crystal, system, functional, remark, result
"Mo(110)-(2×1)-O (θ = 1/2, 3-fold hollow sites)", "intact adsorbed MoOCl4, at a coverage of 0.89/nm²", r2SCAN on r2SCAN+rVV10 geometries, "partly dissociated, with a bond stretched by over 18%; at best metastable, as a reacted form is lower", work function after adsorption 5.94 eV
elementary step HBr* → Br* + H* on the Si-terminated NbSi2(10-12) surface bearing 6.5 pre-adsorbed Br per nm², simulation cell of 1.53 nm² in the surface plane, optB88-vdW//rev-vdW-DF2, the same calculation in rev-vdW-DF2 missed its lab check on clean surfaces' barriers; the surface itself rearranges, Ea from the adsorbed reactant 0.69 eV; reverse reaction barrier with respect to separately adsorbed products 1.34 eV; apparent activation energy relative to the gas-phase reactant 0.37 eV
single oxygen vacancy near the interface between (100)-oriented orthorhombic Hf0.5Zr0.5O2 and the amorphous Al2O3 beneath it, "4.6 Å into the orthorhombic Hf0.5Zr0.5O2 layer from interface 2, coordinated by 1 Hf plus 2 Zr", TASK, one site in one model; the same calculation in HSE06 missed its lab check, "spacing of the (q/q−1) and (q+1/q) charge transition levels, U_eff = ε(q/q−1) − ε(q+1/q), at q = +1 0.56 eV; spacing of the (q/q−1) and (q+1/q) charge transition levels, U_eff = ε(q/q−1) − ε(q+1/q), at q = 0 1.08 eV; spacing of the (q/q−1) and (q+1/q) charge transition levels, U_eff = ε(q/q−1) − ε(q+1/q), at q = -1 -0.10 eV"
amorphous In-Ga-Zn oxide (In:Ga:Zn = 3:2:1), "O atom (bonded to 2 In and 1 Ga; 3.15 Å from the defect) at an O vacancy (charge 0; the missing O was bonded to 3 In and 1 Ga; nearest metals In at 1.9 Å, In at 2.1 Å, In at 2.4 Å, Ga at 2.4 Å and Ga at 3.7 Å)", DFT-r2SCAN, not checked against measurements; a learned potential made the glass; it may ionize in a larger cell; with the core hole its sign may differ, "initial-state O 1s core-level shift (CLS) from the mean O binding energy in the defect-free film -0.57 eV; O 1s binding energy shift in the initial-state approximation, relative to the same atom without the defect 0.06 eV"